DFT results

[LDA] ordered Zr0.5Ti0.5Si (space group Pmc21): longest distance from Zr to its first shell of neighbours = 2.842 Å
[GGA-PBEsol] ZrP2S6 (space group Fdd2), -1.2% biaxial strain in the (100) plane: longest distance from Zr to its first shell of neighbours = 2.560 Å, strain normal to the (100) plane = 1.580 %